At the B3LYP-D4/C-PCM with no outer waters level, [AsO(PO<sub>4</sub>)(OH)]3- (solvent: water) (trigonal pyramidal, singlet, ligand bound by 1 phosphoryl O; ligand, in any protonation state: phosphate) shows a bond length from As to the ligand's phosphoryl O of 1.904 Å, a bond length from As to oxo of 1.697 Å and a bond length from As to hydroxide of 1.868 Å.